First-principles data

At the r²SCAN level, Sc2Zn2Al (Cmmm, #65) shows a volume of 18.0 Å³/atom. At the r2SCAN+rVV10 level, the (10-2) surface of YAu3(NO2)4(NO3)16 (P-1) shows an ionization energy of 7.85 eV. At the r2SCAN+rVV10 level, CrSe2 (P-3m1) shows a volume of 20.3 Å³/atom. At the HSE level, Sr7CaTi6Ir2O24 (P2, #3) shows a density of 6.02 g/cm³ and an energy above competing phases of 11 meV/atom. At the r²SCAN level, CoMnN2 (R3m, #160) shows a shear modulus of 60 GPa and a Young's modulus of 159 GPa. According to r²SCAN, the (100) face of Dy2Pd2Ge3 (Cmcm, #63) has an adsorption energy of whole H2 in r2SCAN of -0.17 eV. According to r²SCAN, the (11-20) face of Mn2Ru3Al4 (P-3m1, #164) (remark: perhaps lowered by a distortion) has a surface energy of 1.94 J/m2. At the GW (G0W0@r2SCAN) level, La2Pd2O5 (P4_2/m, #84) shows a calculated band gap of 2.67 eV. At the r²SCAN level, the (121) face of orthorhombic neodymium chromite shows a surface energy of 1.59 J/m2. According to r²SCAN, Nd4Mg3Os2 (P2/m) (remark: 4f levels left out) has a calculated band gap of 0.00 eV. At the r²SCAN level, CsHgTe (C2/m, #12) shows a density of 5.15 g/cm³, an energy above competing phases of 78 meV/atom and a cohesive energy of 1.86 eV/atom. At the r²SCAN level, the (100) face of Be15GaSn16P32 (P-4, #81) shows a surface energy of 1.03 J/m2. According to r²SCAN, K2SnBi (Pbcm, #57) has an energy of formation of -0.45 eV/atom. At the the study of doping limits (r2SCAN+rVV10, against HSE06's band edges) level, zinc-blende cadmium selenide (F-43m, #216) shows a p-type doping limit above the valence-band top of -0.19 eV, a n-type doping limit below the conduction-band bottom of -0.88 eV and a lower doping limit of -0.88 eV. At the r²SCAN level, the (110) face of Ta4FeSi (P4/mcc, #124) (remark: on the second side of (110)) shows a barrier to splitting gaseous H2O in r2SCAN of 0.00 eV. At the GGA-PBEsol level, LiLa8Hf15Ir16 (P-4m2, #115) shows a shear modulus of 27 GPa and a Young's modulus of 75 GPa. According to a search for surface states (r2SCAN), BeGa2S4 (I-42m) (face: (1 0 2)) has a calculated part of the gap that surface states fill of 0.45 eV, a calculated reach of filled surface states into the gap of 0.45 eV and a calculated reach of empty surface states into the gap of 0.00 eV. At the HSE06+TS (on r2SCAN+rVV10's structures) level, tetragonal iron(II) selenide (scheme: MBD-FI, parts: layers) shows an exfoliation energy in HSE06+TS of 30.95 meV/Å². At the r2SCAN+rVV10 level, Mg8Hg8Zn16CSe32 (Cm) (no spin) shows an energy of formation of -0.72 eV/atom. At the r²SCAN level, the (11-23) face of Sc17B36Sb (R-3m, #166) (remark: perhaps lowered by a distortion) shows a surface energy of 2.48 J/m2. At the HSE06+TS level, Ge3AsP2 (C2/m, #12) (scheme: MBD-FI, parts: layers) shows an exfoliation energy in HSE06+TS of 22.3 meV/Å². According to r²SCAN, Cu2SiS3 (Imm2, #44) has a net moment of 0.00 μB/atom. At the r²SCAN level, the (0001) face of CaZnSi (P6_3/mmc, #194) shows a work function of 1.55 eV. According to r2SCAN+rVV10, the (231) surface of MnIn3Al8Sb12 (P1) has a surface energy of 0.70 J/m2. According to r²SCAN, 211 MAX phase Hf2AlC has a density of 9.93 g/cm³, an energy above competing phases of 22 meV/atom and a states at Fermi level of 0.27 per eV per atom. In the lab, it shows a density of 9.94 g/cm³ (theoretical density from lattice parameters). According to DD-r2SCANH with spin-orbit coupling, NaInSnSe4 (I-4, #82) has an excess of the least direct gap over the band gap by DD-r2SCANH of 0.00 eV. According to r²SCAN, Pr24Mg7Ti (P4/mmm) (remark: 4f moments left out) has a net moment of 0.00 μB/atom. According to the study of a defect in HSE06 (with r2SCAN+rVV10's lattice and size correction), an O atom occupying a N lattice site (ON) in calcium cyanamide (R-3m, #166) has a defect's acceptor level by HSE06, above the valence-band top of 3.18 eV, a defect's deepest level by HSE06, from the nearer band edge of 1.77 eV and a dopant donor level below the conduction-band bottom, by HSE06 of 1.77 eV. According to r2SCAN+U, Cu16ScIn7O32 (C2, #5) has a shear modulus of 71 GPa and a Young's modulus of 188 GPa. According to the study of doping limits (r2SCAN, against HSE06's band edges), Bi2S6O21 (P-1, #2) has a p-type doping limit above the valence-band top of 1.32 eV. According to r²SCAN, TlY3N2 (P63/mmc) has an energy of the cheapest swap of two unlike atoms of 4.15 eV. According to r²SCAN, TlCu4Te3 (P4/mmm) has a net moment of 0.00 μB/atom.